Computed values

crystal  space group  system  functional  computed electronic band gap [eV]
Li2CsCl3  I4/mmm, No. 139  start: r²SCAN  GW (G0W0 from r²SCAN)  8.62
W7Hg3As2S12  P1, No. 1  -  HSE06  1.83
PbBeGeO4  I-4  -  PBEsol  3.36
Ti2BiAgO6  Cm, No. 8  -  HSE06  3.36